Computed values

LAK on r2SCAN geometries run on low-density amorphous InGaZnO₄ (4.75 g/cm³), O atom (bonded to 1 In, 1 Ga and 1 Zn; 3.60 Å from the defect) at interstitial H (charge +1; as a hydroxyl; nearest metals Ga at 2.4 Å, Zn at 2.5 Å, Zn at 2.7 Å, Zn at 2.7 Å and Zn at 3.2 Å) (remark: such values missed their lab check; a learned potential made the glass) finished: ¹⁷O NMR quadrupolar coupling parameter C_Q = 4.05 MHz